| Crystal | Case | Method | Highest single-atom vibrational wavenumber with all other atoms frozen [1/cm] |
|---|---|---|---|
| zinc-blende carborundum | (P<sub>Si</sub>–B<sub>C</sub>) defect complex, 3C polytype, charge 0, C3v symmetry, atom: the defect's B, with 1 P and 3 Si as neighbours | HSE06 at r2SCAN's lattice | 823 |